{"formula": "2H-tungsten disulphide", "sg": "P6_3/mmc", "case": "missing W atom next to an interstitial H atom (V_W–H_i), 2H polytype, at the measured lattice, charge -1, Cs symmetry, local vibrational mode: the 3rd highest of 3, a bend or wag of H across its bond to S", "xc": "RPBE", "remark": "the ground state's spin is unsure", "harm. freq. [cm^-1]": 650}
{"formula": "AlSb", "sg": "F-43m", "case": "recoiling Sb atom, bonded to 4 Al, 144-atom cell at 0 K, kicked along [-0.2 -1 -0.57], 29° from pointing at a bonded neighbour, on a line that passes 1.3 Å from the Al atom 2.3 Å ahead, one trajectory after a recoil of 17.2 eV", "xc": "r2SCAN molecular dynamics", "ΔE_pot at 7.33 fs (relative to the pristine crystal) [eV]": 0.73, "ΔE_pot at 11.77 fs (relative to the pristine crystal) [eV]": 1.86, "ΔE_pot at 16.43 fs (relative to the pristine crystal) [eV]": 3.15, "ΔE_pot at 24.08 fs (relative to the pristine crystal) [eV]": 4.01, "ΔE_pot at 35.33 fs (relative to the pristine crystal) [eV]": 4.73, "ΔE_pot at 50.31 fs (relative to the pristine crystal) [eV]": 6.87}